Q: What does r2SCAN meta-GGA give for AuCu4Dy in No. 216?
A: The atomic volume is 15 A^3/atom.